isolated neutral Mg–W atom pair, lowest-energy electronic solution found, vs. two non-interacting atoms / scalar-relativistic Hartree-Fock (remark: not checked against measurements; lacks spin-orbit coupling, which matters here) / E_int at R = 1.5 Å 17.74 eV / E_int at R = 1.6 Å 12.75 eV / E_int at R = 1.8 Å 6.703 eV / E_int at R = 2 Å 3.475 eV / E_int at R = 2.2 Å 1.710 eV / E_int at R = 2.4 Å 0.752 eV
isolated Ge⁰–Ge⁰ atom pair, lowest-energy electronic solution found, vs. two non-interacting atoms / scalar-relativistic PBE0 (remark: not checked against measurements) / E_int at R = 0.6 Å 898.0 eV / E_int at R = 0.7 Å 528.3 eV / E_int at R = 0.8 Å 297.7 eV / E_int at R = 0.9 Å 171.5 eV / E_int at R = 1 Å 102.7 eV / E_int at R = 1.1 Å 63.29 eV
isolated neutral He–Y atom pair, lowest-energy electronic solution found, vs. two non-interacting atoms / scalar-relativistic Hartree-Fock (remark: not checked against measurements) / E_int at R = 3.5 Å 0.078 eV
isolated neutral Al–Kr atom pair, lowest-energy electronic solution found, vs. two non-interacting atoms / scalar-relativistic LDA (remark: not checked against measurements) / E_int at R = 0.2 Å 8874.4 eV / E_int at R = 0.25 Å 5541.5 eV / E_int at R = 0.3 Å 3609.5 eV / E_int at R = 0.35 Å 2456.4 eV / E_int at R = 0.4 Å 1745.0 eV / E_int at R = 0.45 Å 1286.8 eV
an isolated pair of neutral Li and Co atoms, lowest electronic state found, relative to the separate atoms / scalar-relativistic CCSD(T) (remark: not checked against measurements; less sure, as one determinant describes the pair poorly) / E_int at R = 1.2 Å 5.232 eV
isolated neutral V–Ir atom pair, lowest-energy electronic solution found, vs. two non-interacting atoms / scalar-relativistic CCSD(T) (remark: not checked against measurements; lacks spin-orbit coupling, which matters here; less sure, as one determinant describes the pair poorly) / E_int at R = 1.8 Å -3.419 eV
isolated neutral Ti–Br atom pair, lowest-energy electronic solution found, vs. two non-interacting atoms / scalar-relativistic ωB97M-V (remark: not checked against measurements) / E_int at R = 0.6 Å 746.2 eV / E_int at R = 0.7 Å 459.5 eV / E_int at R = 0.8 Å 293.7 eV / E_int at R = 0.9 Å 188.7 eV / E_int at R = 1 Å 121.4 eV / E_int at R = 1.1 Å 79.15 eV
isolated neutral C–N atom pair, lowest-energy electronic solution found, vs. two non-interacting atoms / scalar-relativistic MP2 (remark: not checked against measurements) / E_int at R = 0.05 Å 8781.4 eV / E_int at R = 0.07 Å 5636.1 eV / E_int at R = 0.1 Å 3402.4 eV / E_int at R = 0.125 Å 2412.3 eV / E_int at R = 0.15 Å 1779.2 eV / E_int at R = 0.2 Å 1044.4 eV
isolated neutral Al–Os atom pair, lowest-energy electronic solution found, vs. two non-interacting atoms / scalar-relativistic PBE0 (remark: not checked against measurements; lacks spin-orbit coupling, which matters here) / E_int at R = 1.5 Å 10.89 eV / E_int at R = 1.6 Å 5.909 eV / E_int at R = 1.8 Å 0.252 eV / E_int at R = 2 Å -1.933 eV / E_int at R = 2.2 Å -2.658 eV
isolated neutral Sr–Pd atom pair, lowest-energy electronic solution found, vs. two non-interacting atoms / scalar-relativistic r2SCAN (remark: not checked against measurements) / E_int at R = 1.3 Å 45.58 eV / E_int at R = 1.4 Å 27.94 eV / E_int at R = 1.5 Å 16.59 eV / E_int at R = 1.6 Å 9.298 eV / E_int at R = 1.8 Å 1.681 eV / E_int at R = 2 Å -1.323 eV
isolated neutral Zn–Sr atom pair, lowest-energy electronic solution found, vs. two non-interacting atoms / scalar-relativistic CCSD(T) (remark: not checked against measurements) / E_int at R = 3.5 Å 0.037 eV
isolated neutral Si–Ta atom pair, lowest-energy electronic solution found, vs. two non-interacting atoms / scalar-relativistic MP2 (remark: not checked against measurements; lacks spin-orbit coupling, which matters here) / E_int at R = 1.6 Å 6.094 eV / E_int at R = 2 Å -2.434 eV / E_int at R = 2.2 Å -2.801 eV
isolated neutral I–Hf atom pair, lowest-energy electronic solution found, vs. two non-interacting atoms / scalar-relativistic Hartree-Fock (remark: not checked against measurements) / E_int at R = 0.9 Å 469.2 eV / E_int at R = 1 Å 304.6 eV
isolated neutral Ta–Os atom pair, lowest-energy electronic solution found, vs. two non-interacting atoms / scalar-relativistic r2SCAN (remark: not checked against measurements) / E_int at R = 0.45 Å 7329.2 eV / E_int at R = 0.5 Å 5150.2 eV / E_int at R = 0.6 Å 2598.9 eV / E_int at R = 0.7 Å 1401.9 eV / E_int at R = 0.8 Å 790.3 eV / E_int at R = 0.9 Å 456.5 eV
an isolated pair of neutral Na and Pb atoms, lowest electronic state found, relative to the separate atoms / scalar-relativistic LDA (remark: not checked against measurements; lacks spin-orbit coupling, which matters here) / E_int at R = 0.9 Å 183.3 eV / E_int at R = 1 Å 117.8 eV / E_int at R = 1.1 Å 75.73 eV / E_int at R = 1.2 Å 49.17 eV / E_int at R = 1.3 Å 32.37 eV / E_int at R = 1.4 Å 21.59 eV
isolated neutral Li–Si atom pair, lowest-energy electronic solution found, vs. two non-interacting atoms / scalar-relativistic MP2 (remark: not checked against measurements) / E_int at R = 1.2 Å 8.619 eV / E_int at R = 1.3 Å 6.283 eV / E_int at R = 1.4 Å 4.468 eV / E_int at R = 1.5 Å 2.668 eV / E_int at R = 1.6 Å 1.283 eV / E_int at R = 1.8 Å -0.501 eV